Calculated properties

| formula | system | theory | remark | ω(O-H), harmonic stretch [cm-1] | bond length d(O-H) [Å] | Q$_B$(H) [e] |
|---|---|---|---|---|---|---|
| interstitial H in amorphous InGaZnO4 (cooled at 270 K/ps) | charge -1, as a hydroxyl whose O is bonded to Ga at 1.86 Å, In at 2.20 Å, with the next O 2.6 Å from H | DFT (r2SCAN) | a learned potential made the glass; this method's wavenumbers just missed their lab check | 3725 | 0.967 | 0.60 |